rev-vdW-DF2 run on outward diffusion of S at the Sc-terminated ScSi(010) surface, axes c < a < b, 1.7 S atoms/nm², from its most stable site 2.15 to 4.3 Å deep to that up to 2.15 Å deep (remark: not checked against measurements; metastable, as a structure with a displaced host atom lies over 1 eV lower; a whole plane shifted sideways, so it may depend on the slab's size; a lower route may have been missed; the saddle leads to a state with a displaced host atom; not the effective barrier, as the route passes a lower minimum that would trap the atom) finished: energy of the saddle point relative to the starting site (without zero-point energy) = 1.24 eV
BEEF-vdW on rescaled rev-vdW-DF2 geometries run on N out-diffusion at the Mo(100) surface, N coverage 10.1 nm⁻² (8 per cell), least strongly bound atom, lowest-energy site at depth 2.15–4.3 Å → lowest-energy subsurface site at depth ≤ 2.15 Å, others stay on the surface (remark: not checked against measurements; not the effective barrier, as the route passes a lower minimum that would trap the atom) finished: energy of the saddle point relative to the starting site (without zero-point energy) = 1.08 eV
RPBE on rescaled rev-vdW-DF2 geometries run on outward diffusion of H at the TiN(100) surface, hydrogen overlayer of 9.8 atoms/nm² (7 per cell), most loosely bound atom migrating from its most stable interstitial site in the top 2.15 Å to its most stable adsorption site, others left adsorbed (remark: not checked against measurements; metastable, as a structure with two adatoms bonded lies lower; the saddle leads to a state with another adatom moved; not the effective barrier, as the route passes a lower minimum that would trap the atom) finished: energy of the saddle point relative to the starting site (without zero-point energy) = 0.84 eV
BEEF-vdW on rescaled rev-vdW-DF2 geometries run on inward diffusion of B at the stepped Ru(10-15) surface, 1.0 B atoms/nm², from its most stable site up to 2.15 Å deep to that 2.15 to 4.3 Å deep (remark: not checked against measurements; not the effective barrier, as the route passes a lower minimum that would trap the atom) finished: energy of the saddle point relative to the starting site (without zero-point energy) = 2.19 eV
rev-vdW-DF2 run on outward diffusion of O at the Si-terminated NbSi2(10-12) surface, the most weakly bound atom of an adsorbed layer of 9.8 O atoms/nm² (10 per cell), with the others left on the surface, from its most stable site 2.15 to 4.3 Å deep to that up to 2.15 Å deep (remark: not checked against measurements; the layer reconstructs the surface, and other reconstructions may be lower; not the effective barrier, as the route passes a lower minimum that would trap the atom) finished: energy of the saddle point relative to the starting site (without zero-point energy) = 0.80 eV
BEEF-vdW on rescaled rev-vdW-DF2 geometries run on near-surface outward diffusion of atomic O in the Al-terminated NiAl(100) slab, O coverage 10.6 nm⁻² (7 per cell), least strongly bound atom, lowest-energy site at depth 2.15–4.3 Å → lowest-energy subsurface site at depth ≤ 2.15 Å, others stay on the surface (remark: not checked against measurements; the layer reconstructs the surface, and other reconstructions may be lower; a whole plane shifted sideways, so it may depend on the slab's size; metastable, as a structure with another adatom moved lies lower; the saddle leads to a state with a displaced host atom; not the effective barrier, as the route passes a lower minimum that would trap the atom) finished: energy of the saddle point relative to the starting site (without zero-point energy) = 0.05 eV
rev-vdW-DF2 run on near-surface outward diffusion of atomic F in the Al-terminated RuAl(100) slab, F coverage 5.6 nm⁻² (4 per cell), least strongly bound atom, lowest-energy site at depth 2.15–4.3 Å → lowest-energy subsurface site at depth ≤ 2.15 Å, others stay on the surface (remark: not checked against measurements; the shallow and deep sites lie at nearly one depth; the saddle leads to a state with another adatom moved; not the effective barrier, as the route passes a lower minimum that would trap the atom) finished: energy of the saddle point relative to the starting site (without zero-point energy) = 0.01 eV
r2SCAN+rVV10 on rescaled rev-vdW-DF2 geometries run on H in-diffusion at hexagonal MoSi2(10-11) with Si termination, 1.4 H atoms/nm², from the lowest-energy site within 2.15 Å below the surface to the lowest-energy site at a depth of 2.15–4.3 Å (remark: not checked against measurements; not the effective barrier, as the route passes a lower minimum that would trap the atom) finished: energy of the saddle point relative to the starting site (without zero-point energy) = 0.50 eV